Simulation summary

compound  symmetry  functional  result
(H3O)2SO4·6H2O  Cc  r2SCAN+rVV10  nearest neighbours (H–O) 0.98 Å; nearest neighbours (S–O) 1.48 Å
NpRb2Cs3O6  C2/m, no. 12  DFT-r2SCAN  nearest neighbours (Np–O) 2.03 Å; nearest neighbours (Rb–O) 2.89 Å; nearest neighbours (Cs–O) 2.92 Å